Calculated properties

Q: What does rigid-ion Morse (force field) give for Mg2ZnO3 in P4/nmm (+3% uniaxial strain along [100], other dimensions held)?
A: The energy relative to the unstrained structure is 7.742 meV atom⁻¹ and the uniaxial stress (+ tensile, − compressive) is 8.507 GPa.

Q: What does DFT-HSE06 give for B2NP in I-42d (at 6 GPa)?
A: The calculated band gap is 3.43 eV.

Q: What does MACE-MPA-0 (machine-learned potential) give for Lu4Ir2AgAuC2 in I4/mmm (+3.38% shear strain between [100] and [001]) (remark: without LO-TO splitting)?
A: The highest phonon wavenumber at q = 0 (without LO–TO splitting) is 906 1/cm.

Q: What does HSEsol give for orthorhombic ZnNiY2Si2 in Pmm2 (P = 10 GPa)?
A: The mean density of states in a window of roughly ±0.2 eV centred on E_F is 0.368 states/eV per atom.

Task: estimate the DFT-r2SCAN result for monoclinic In2ZnCu2Se5 in Cm.
Answer: average nearest-neighbor distance at the 4-coordinate Zn site 2.474 Å

Task: estimate the DFT-HSE06 result for tetragonal MnBaPF in P4/nmm.
Answer: lowest ω_opt(Γ) (< 0 if imaginary) 66.29 1/cm

Q: What does DFT-PBEsol give for rhombohedral AuSiAs in R3m (remark: doubtful)?
A: The static dielectric constant ε_0 is 14.2.

Task: estimate the DFT-r2SCAN result for tetragonal Al2InP2As in I-4m2 (-3% biaxial strain parallel to (110)).
Answer: unit cell dimension a 4.013 Å, unit-cell parameter c 16.55 Å, volumetric mass density 3.815 g cm⁻³, mean nearest-neighbor separation 2.401 Å, shortest As nearest-neighbour distance 2.431 Å and maximum first-shell bond length around arsenic 2.431 Å